Computed values

optB88-vdW gives S3TaTeW (P3m1) a density of states within about 0.2 eV of the Fermi level of 0.435 states/eV per atom.
PBE predicts that BNb4PTe2 (P-3m1) has a density of states within about 0.2 eV of the Fermi level of 0.574 states/eV per atom.
r2SCAN predicts that Li3In (Fm-3m) has a density of states within about 0.2 eV of the Fermi level of 0.381 states/eV per atom and a mean Fermi velocity of 8.927 10⁵ m/s.
PBE gives C2CoY (Amm2) a density of states within about 0.2 eV of the Fermi level of 0.400 states/eV per atom and a mean Fermi velocity of 2.296 10⁵ m/s.
PBEsol predicts that CuNb3 (Pm-3m) (fixed Zr3Cu cell) has a density of states within about 0.2 eV of the Fermi level of 1.521 states/eV per atom and a mean Fermi velocity of 3.110 10⁵ m/s.
BLYP gives Ag2AlAu (P3m1) (under 2.5 GPa) a density of states within about 0.2 eV of the Fermi level of 0.218 states/eV per atom.
r2SCAN+SOC gives HfN5Nb2Zr2 (R3m) (under 4 GPa) a density of states within about 0.2 eV of the Fermi level of 0.335 states/eV per atom.
r2SCAN gives HgY (Pm-3m) ((001) plane strained biaxially by +2%, remaining dimensions unchanged) a density of states within about 0.2 eV of the Fermi level of 0.760 states/eV per atom, a mean Fermi velocity of 4.890 10⁵ m/s, an energy relative to the unstrained cell of 9.745 meV/atom and a mean in-plane stress, positive in tension of 2.933 GPa.
PW91 gives Co2RuSi3V3 (Imm2) (+1.2% biaxial strain parallel to (001)) a density of states within about 0.2 eV of the Fermi level of 0.534 states/eV per atom.
LDA predicts that CaRuO2Se (P4/mmm) (at 10 GPa) has a density of states within about 0.2 eV of the Fermi level of 0.471 states/eV per atom.
WC predicts that TaW7 (C2/m) has a density of states within about 0.2 eV of the Fermi level of 0.399 states/eV per atom.
LDA predicts that Se (C2/m) (remark: doubtful: the k-mesh, or the interpolation on it, may be too coarse) has a density of states within about 0.2 eV of the Fermi level of 0.164 states/eV per atom and a mean Fermi velocity of 5.768 10⁵ m/s.